DFT results

HISS gives interstitial H in the HfSiO₄/Si(001) interface region (3.7 Å into the Si from interface 1, the upper (001) face of Si against HfSiO4, bonded to 2 Si at charge +1, bonded to 1 Si at charge -1) (remark: one site in one model; shallow levels aren't counted; its depth differs with its charge) an equilibrium trap charge state with EF at Ev of Si of 1 e and a q(EF = EC), Si of -1 e.
HISS gives an O vacancy with added F near the interface of Si4O5N2 on Si(001) (0.6 Å into the Si from interface 2) (remark: one site in one model; shallow levels aren't counted) an equilibrium trap charge state with EF at Ev of Si of 1 e and a q(EF = EC), Si of -1 e.
DFT (r2SCAN) predicts that a Si vacancy near the interface of SiO2 on Si(111) (0.9 Å into the Si from interface 1, at a site bonded to 1 O + 3 Si) (remark: one site in one model; shallow levels aren't counted; includes a wider rearrangement of the stack; the carrier is trapped on other atoms nearby; its rebonding leaves an atom further out short of a bond; a broken-symmetry spin state) has an equilibrium trap charge state with EF at Ev of Si of 0.00 e.
hybrid DFT (HSE06) predicts that a Si vacancy plus 2 H atoms near the interface of HfO₂ on an Si(001) substrate (3.1 Å into the Si from interface 1, the upper (001) face of Si against HfO2) (remark: one site in one model; shallow levels aren't counted; the passivant doesn't stay bonded at the defect; includes a wider rearrangement of the stack; its rebonding leaves an atom further out short of a bond; its depth differs with its charge) has an equilibrium trap charge state with EF at Ev of Si of 4 e and a q(EF = EC), Si of -1 e.